In2AsSb (space group No. 166) | revPBE+D3(BJ) | density of electronic states g(E) within roughly 0.2 eV on either side of the Fermi level: 0.543 states/eV per atom | average vF: 7.823 10⁵ m/s